Relaxed structures from a DFT study of the aqueous cleavage of the Ge-O bond of Ge(OGeH3)2(OH)-OGeH3 (a cluster model of GeO2) by HF2⁻; 3 further explicit waters

They can include metastable forms and fragments. Learned potentials proposed many of the starting structures.

The reactants' complex (2 F, 4 Ge, 17 H and 7 O atoms, charge -1, singlet), relaxed in B3LYP-D4 in a continuum of water:
30
pbc="F F F"
O 0.956 -1.642 1.633
Ge -0.389 -0.703 0.994
O -0.819 -1.245 -0.64
Ge -2.514 -1.38 -1.325
O 0.042 1.016 0.928
Ge -0.811 2.347 -0.005
O -1.745 -1.012 2.072
Ge -2.914 0.13 2.883
F 3.313 -1.311 0.526
F 3.29 -2.138 -1.624
O 1.103 -0.756 -2.572
O 2.275 1.739 -2.085
O 2.801 1.343 0.664
H 1.827 -1.499 1.176
H -3.1 -2.702 -0.808
H -2.282 -1.383 -2.84
H -3.307 -0.16 -0.838
H 0.169 3.52 0.093
H -1.023 1.85 -1.44
H -2.138 2.61 0.722
H -3.932 0.568 1.819
H -3.545 -0.734 3.983
H -2.11 1.311 3.443
H 3.315 -1.762 -0.633
H 1.863 -1.309 -2.296
H 0.413 -0.926 -1.891
H 2.515 1.662 -1.135
H 1.824 0.886 -2.28
H 3.085 0.402 0.626
H 1.839 1.28 0.851

The products' complex (2 F, 4 Ge, 17 H and 7 O atoms, charge -1, singlet), relaxed in B3LYP-D4 in a continuum of water:
30
pbc="F F F"
O 3.15 1.367 0.848
Ge 1.508 0.84 0.331
O 1.189 0.292 -1.344
Ge 1.324 1.348 -2.829
O 0.131 0.799 1.471
Ge -0.838 2.249 2.014
O -1.23 -1 -1.575
Ge -2.556 0.175 -1.138
F 1.163 2.618 -0.116
F 1.944 -0.918 0.822
O 1.528 -3.399 -0.248
O -0.848 -1.535 2.462
O -1.223 -3.099 0.185
H 3.646 0.597 1.168
H 1.333 0.322 -3.973
H 0.097 2.267 -2.9
H 2.644 2.128 -2.742
H -1.605 2.83 0.82
H 0.129 3.263 2.644
H -1.785 1.638 3.058
H -2.789 0.095 0.38
H -2.109 1.576 -1.576
H -3.773 -0.33 -1.925
H -0.449 -0.703 2.1
H -1.269 -2.381 -0.494
H 1.758 -2.507 0.085
H 0.552 -3.427 -0.124
H -0.158 -1.916 3.025
H -1.124 -2.602 1.03
H -0.34 -0.586 -1.46

An intermediate (2 F, 4 Ge, 17 H and 7 O atoms, charge -1, singlet), relaxed in B3LYP-D4 in a continuum of water:
30
pbc="F F F"
O 1.777 -0.307 -0.782
Ge 0.581 -0.136 0.536
O 0.346 -1.397 1.77
Ge 0.943 -1.372 3.485
O -0.491 1.299 0.547
Ge -0.241 2.788 1.572
O -0.796 -1.131 -0.492
Ge -2.133 -2.124 0.318
F 1.872 0.738 1.557
F -1.265 -0.508 -2.828
O 1.787 2.172 -2.182
O 1.108 -1.509 -3.161
O -1.032 2.021 -2.087
H -1.012 -0.847 -1.464
H 2.473 -1.516 3.483
H 0.259 -2.604 4.1
H 0.481 -0.07 4.157
H -0.153 2.363 3.044
H -1.516 3.6 1.287
H 1.017 3.526 1.09
H -1.513 -3.466 0.711
H -3.173 -2.256 -0.803
H -2.641 -1.301 1.504
H 1.476 -0.83 -1.566
H 1.926 1.342 -1.678
H 0.806 2.222 -2.239
H 0.173 -1.167 -3.149
H 1.026 -2.474 -3.127
H -1.155 1.12 -2.477
H -0.933 1.825 -1.128

An intermediate (2 F, 4 Ge, 17 H and 7 O atoms, charge -1, singlet), relaxed in B3LYP-D4 in a continuum of water:
30
pbc="F F F"
O -1.679 -0.808 -0.672
Ge -0.425 -0.167 0.469
O 0.568 1.237 -0.039
Ge 2.389 1.289 0.046
O -0.236 -0.825 2.113
Ge -0.967 -0.191 3.649
O 0.823 -1.438 -0.186
Ge 1.556 -2.773 0.824
F -1.755 1.056 1.1
F 1.391 -1.51 -2.482
O -0.943 -0.346 -3.317
O -2.763 2.694 -0.874
O -0.439 2.259 -2.407
H -2.513 -0.334 -0.527
H 2.692 2.793 0.143
H 2.959 0.678 -1.242
H 2.833 0.526 1.302
H -0.321 -1.085 4.722
H -0.567 1.282 3.829
H -2.491 -0.382 3.602
H 0.424 -3.651 1.373
H 2.419 -3.535 -0.198
H 2.416 -2.145 1.927
H 1.131 -1.468 -1.434
H -1.325 -0.534 -2.429
H -0.054 -0.749 -3.238
H -2.471 2.146 -0.117
H -2.017 2.607 -1.508
H -0.018 1.969 -1.565
H -0.619 1.405 -2.864
